## a regular Si-O bond near the interface of Si4O5N2 on Si(001), 1.4 Å into the amorphous Si4O5N2 from interface 1, total charge 0, reaction: among the atoms of Si-O + HF, a step that breaks F-H and forms Si-F and O-H
r2SCAN+rVV10 results
remark: one path at one site in one model; a more direct path may be much lower; not checked against measurements
E_TS − E(site⁰) − E(HF, gas): 1.18 eV

## a regular Si-N bond near the interface of Si3N4 on Si(001), 0.5 Å into the Si from interface 1, total charge 0, reaction: among the atoms of Si-N + HF, a step that breaks F-H and forms Si-F and N-H
HSE06 results
remark: one path at one site in one model; a more direct path may be much lower; not checked against measurements
E_TS − E(site⁰) − E(HF, gas): 0.76 eV

## intact Ge–O bond near the interface between GeO₂ and Ge(001), 1.4 Å into the amorphous GeO2 from interface 1, total charge 0, reaction: Ge-O + HF → Ge-F + H-O
HISS results
remark: one path at one site in one model; may include a change elsewhere in the stack; r2SCAN's zero-point terms may not suit the hybrids; not checked against measurements
E_TS − E(site⁰) − E(HF, gas): 0.49 eV

## near-interface O vacancy in the nitrided SiO₂/4H-SiC system on the polar (0001) and (000-1) faces, 2.3 Å into the amorphous SiO2 from interface 1, the Si face, (0001), of 4H-SiC against nitrided SiO2, total charge 0, reaction: among the atoms of Si-Si + HF, a step that breaks Si-Si and F-H and forms Si-H, Si-H and Si-F
HISS results
remark: one path at one site in one model; a more direct path may be much lower; not checked against measurements
E_TS − E(site⁰) − E(HF, gas): 1.80 eV